Calculations on Sr2ZrSnO6 (space group I4/m) (biaxial ε_∥ = +1.5%, (001) plane) with GGA-PBEsol yield a volume per atom of 14 Å³/atom.